DFT results

formula & symmetry & functional & spin splitting ΔE$_{VB}$ [meV] & spin-splitting coefficient α$_{VB}$ [eV Å] & magnitude of the conduction-band spin splitting [meV] & SOC-induced spin-splitting parameter α (conduction band) [eV Å] \\
\hline
C$_{15}$H$_{18}$N$_{2}$O & P-1 & r2SCAN + SOC & 0.00 & 0.00 & 0.00 & 0.00 \\
Cu$_{2}$Nb$_{8}$O$_{21}$ & C2/m & r2SCAN + SOC & 0.00 & 0.00 & 0.00 & 0.00 \\